When O at an interstitial site in amorphous In-Ga oxide (In:Ga = 1:1 at. ratio) (at a site where it rests at charge 0 as a peroxide ion, with O bonded to In at 2.26 Å, In at 2.31 Å, In at 2.41 Å, and O bonded to In at 2.16 Å, In at 2.30 Å, Fermi level at the conduction band minimum, against ½O2) is calculated with hybrid DFT (HSE06) (remark: a learned potential made the glass; not checked against measurements, and a related check on crystals missed; a single hole may be bound too weakly; one site in one model; a lower form of another sort isn't counted), the formation energy of the defect in the -1 charge state is 0.43 eV.
We ran r2SCAN+rVV10 on 5-atom Nb cluster on the Pt(111) surface (lowest form found, unreacted with the surface) (remark: this method missed its lab check; the program warned about an electronic state) and found that its energy gain per atom on clustering of isolated adatoms (positive if clustering is favorable) is -0.46 eV, its binding energy of one atom to the rest of the adsorbed cluster, relative to an isolated adatom (positive if bound) is -0.41 eV, its per-atom energy with the bulk metal as zero is 0.22 eV, its per-atom atomization energy of the supported cluster, to free atoms and the bare surface is 6.54 eV and its fragmentation energy into adsorbed clusters of 3 and 2 atoms is 0.09 eV.
We ran DFT (r2SCAN) on Mn substituted for Co at the Σ3 (112)[11̄0] STGB in cubic fluorite-type CoSi₂ (substituting for Co 2.2 Å from the boundary plane, one solute atom per 1.04 nm²) (remark: not checked against measurements) and found that its bulk-to-segregation-site energy difference for the solute, substitutional in bulk CoSi₂ as reference (negative = exothermic segregation) is -0.29 eV.
We ran r2SCAN+rVV10 on a Mo atom (in F6Mo; bonded to 6 F, and to Ge of the surface) of reacted MoF6 (split into F5Mo (on Ge) and F (on Si)) on Si₀.₅Ge₀.₅(100) passivated with OH on the Si end and H on the Ge end of every dimer, switching sides from one dimer to the next in the row (coverage 0.82 per nm²) (remark: one random arrangement of the alloy; other products may be lower) and found that its shortest Mo-F bond distance is 1.83 Å, its max. Mo-F bond distance is 2.39 Å, its d(Mo–Ge_surf) is 2.69 Å and its z − z(top heavy atom of the adsorbate-free surface) is 1.0 Å.